With HSE, we obtain for CuF6FeMg [P42nm] a calculated direct band gap of 1.33 eV.
With r²SCAN, we obtain for PdRh2Sb [I4/mmm] an electronic density of states at the Fermi level N(EF) of 0.88 per eV per atom.
Calculations on Ga2Mg4N [I41/amd] with r²SCAN yield a reflectance at 450 nm of 60 %, a reflectance at 550 nm of 57 %, a reflectance at 633 nm of 54 % and a reflectance at 650 nm of 54 %.
With r²SCAN, we obtain for La2AuAl6Ge4 [R-3m] a second-order elastic constant C11 of 149 GPa, a second-order elastic constant C12 of 49.1 GPa, a second-order elastic constant C13 of 50.7 GPa, a second-order elastic constant C33 of 147 GPa, a second-order elastic constant C44 of 48.9 GPa and a second-order elastic constant C14 of 13.9 GPa.
Calculations on Br4I2PuRb2 [C2/m] with r²SCAN+rVV10 yield a hole effective mass at 21 degrees from the direction perpendicular to the ab plane of 1.1 m_e and a mh* along b of 4.6 m_e.
Calculations on AgIn [C2/m] with r²SCAN yield a mean atomic volume of 20.9 Å³/atom.
Calculations on Al2Pu [Fd-3m] with r²SCAN yield a magnitude of the spin contribution to the plutonium magnetic moment in the presence of SOC of 4.98 μB and a total spin magnetic moment with spin-orbit coupling of 5.50 μB per formula unit.
With r²SCAN shifted to the HSE06 gap, we obtain for F4O2Rb2Ru [C2/m] an absorption threshold for vertical transitions at α = 1 μm⁻¹ of 3.27 eV, a calculated absorption onset energy minus bandgap of 0.15 eV, an absorption threshold for vertical transitions at α = 10 μm⁻¹ of 4.91 eV, a 589 nm absorption coefficient due to k-conserving transitions of 0.00 per μm and an ideal PCE at 0.5 μm absorber thickness (direct transitions only) of 1.6 %.